Computed values

1. scheelite-type CaMoO4 [I41/a]: G0W0+BSE exciton binding energy (lowest direct state) 1.615 eV, lowest optically allowed excitonic transition energy 4.606 eV, n at 589 nm including e–h interaction 1.975; vs experimental value: refractive index 2 (powellite)
2. tetragonal ZnAu2GeS4 [#121]: r2SCAN meta-GGA mean atomic volume 21.2 A^3/atom
3. cubic InAgLaMg [#216]: BEEF-vdW formation energy from the elements -0.35 eV atom⁻¹
4. trigonal CuAg2Pt3 [#164]: r2SCAN meta-GGA cell parameter a 2.769 Å, c 13.74 Å, mass density 15.73 g/cc, average nearest-neighbor distance ⟨dNN⟩ 2.697 Å
5. tetragonal AlMoNbTi [#99]: r2SCAN meta-GGA DOS within ~0.2 eV of EF 0.466 states/eV per atom, average vF 2.898 10⁵ m/s
6. TaNbV2O10 [Amm2]: HSE06 hybrid DFT theoretical smallest valence-to-conduction band gap at the same k-point 3.180 eV
7. monoclinic AuK4HCl2 [#10]: DFT (PBEsol) B0 15 GPa
8. tetragonal SnNbSc [#129]: HSE06 hybrid DFT DOS within ~0.4 eV of EF 0.668 states/eV per atom, ω_max(Γ) of the simulation cell 237.7 cm^-1
9. Nb2Cu [Fmmm]: HSE06 hybrid DFT DOS within ~0.2 eV of EF 0.590 states/eV per atom, average vF 5.272 10⁵ m/s
10. Ir2MnAl [P4/mmm]: PBEsol+SOC DOS within ~0.2 eV of EF 0.656 states/eV per atom, max. atomic spin moment ms 3.506 μB, largest orbital moment magnitude on any atom 0.052 μB
11. Sn2GeSi5 [P3m1], -1.6% biaxial strain in the (0001) plane: DFT (PBEsol) elastic strain energy 6.275 meV/atom, mean in-plane stress σ∥ (positive = tensile) -2.671 GPa
12. ScIr2AgB2 [Cmmm]: r²SCAN+D3(BJ)-ATM DOS within ~0.2 eV of EF 0.423 states/eV per atom